formula; case; theory; remark; core-level Mo 3d5/2 binding energy (from the Fermi level, calibrated to one measured line) [eV]; core-level Mo 3d5/2 binding-energy shift (relative to the substrate's own line) [eV]
Mo(110) with half a monolayer of O adsorbed at three-fold hollows in a (2×1) pattern; "surface Mo atom (bonded to O and 10 Mo, and to F of the adsorbate; 1.1 Å below the adsorbate-free surface's top heavy atom; one of 4 alike) beside reacted F2 (split into 2 × F (on Mo)), surface coverage 0.89 nm⁻²"; RPBE ΔSCF on r²SCAN+rVV10 geometries; "its lab check passed, but had no case like this; other products may be lower"; 228.08; 0.18